Calculations on a surface O atom (bonded to 3 Cu, and to C of the adsorbate; 0.2 Å below the adsorbate-free surface's top heavy atom) beside intact adsorbed hexafluoroacetylacetone (enol) on pristine Cu2O(111) (at a coverage of 0.81/nm²) with r2SCAN ΔSCF on r2SCAN+rVV10 geometries (remark: its lab check passed, but had no case like this; another termination may be more stable; the surface is metastable, as it has a lower form; includes a rearrangement of the slab; at best metastable, as a reacted form is lower) yield an O 1s BE (vs. E_vac of the adsorbate-free surface, one-point calibration to experiment) of 537.24 eV, an O 1s relative binding energy (substrate line set to zero) of 1.51 eV, an initial-state contribution to the substrate-referenced oxygen 1s binding-energy shift of 0.87 eV and a screening component of the substrate-referenced oxygen 1s binding-energy shift of 0.64 eV.

Calculations on an O atom (bonded to 1 In and 2 Ga; to 2 Ga without the defect; 3.34 Å from the defect) at interstitial H (charge -1; as a hydroxyl; nearest metals Ga at 2.4 Å, In at 2.6 Å, Ga at 2.6 Å, Ga at 2.9 Å and In at 3.2 Å) in amorphous In-Ga oxide (In:Ga = 1:5) with r²SCAN (remark: such values missed their lab check; a learned potential made the glass; metals trap two of the electrons, and in HSE06 such forms are almost never as stable as charge +1; includes a lasting rearrangement of the glass; the sign means little, as η is near 1) yield a ¹⁷O NMR quadrupolar coupling parameter C_Q of 3.64 MHz and an EFG tensor asymmetry of 0.98.

With rev-vdW-DF2, we obtain for the reaction Mo(CH2CHCH2)Cp(CO)2* → Mo(CH2CHCH2)Cp(CO)* + CO* on Mo(110) precovered with 4.6 O per nm² (in-plane cell area 1.75 nm²) (remark: this method missed its lab check on clean surfaces' barriers) an activation energy from the adsorbed reactant of 0.38 eV.

With rev-vdW-DF2, we obtain for the band of the torsion of OH bonded to Si (one mode per cell) at the reacting site before the step O-HfI3* + H2S → O-HfI2(SH)* + HI (earlier: HfI4 binds at O-H and loses I as HI) on Q³ α-cristobalite SiO2(101) surface (4.9 SiOH nm⁻²) (in-plane cell area of 1.6 nm²) (remark: not checked against measurements) an infrared band strength per cell for out-of-plane polarisation of 0.0 km/mol.